DFT results

Al5GaSi6P6 (space group Cm) by PBEsol → estimated Vickers hardness (empirical correlation) 7.557 GPa, longitudinal wave speed cL in a polycrystal 7.794 km/s, transverse elastic wave velocity in the polycrystal 4.443 km/s, Debye temperature ΘD from the average sound velocity 538.6 K
Al2InGaP3Sb (space group Amm2) by PBEsol → estimated Vickers hardness (empirical correlation) 5.702 GPa, longitudinal wave speed cL in a polycrystal 5.514 km/s, transverse elastic wave velocity in the polycrystal 3.072 km/s, Debye temperature ΘD from the average sound velocity 355.5 K
Ge3C (space group Imm2) by GFN1-xTB (tight binding) → estimated Vickers hardness (empirical correlation) 7.557 GPa, longitudinal wave speed cL in a polycrystal 5.606 km/s, transverse elastic wave velocity in the polycrystal 3.088 km/s, Debye temperature ΘD from the average sound velocity 389.6 K
Al5GaP5As (space group P1) by PBEsol → estimated Vickers hardness (empirical correlation) 6.885 GPa, longitudinal wave speed cL in a polycrystal 7.074 km/s, transverse elastic wave velocity in the polycrystal 3.970 km/s, Debye temperature ΘD from the average sound velocity 478.4 K
Al3AsP2 (space group Cc) by PBEsol → estimated Vickers hardness (empirical correlation) 6.586 GPa, longitudinal wave speed cL in a polycrystal 7.025 km/s, transverse elastic wave velocity in the polycrystal 3.920 km/s, Debye temperature ΘD from the average sound velocity 469.2 K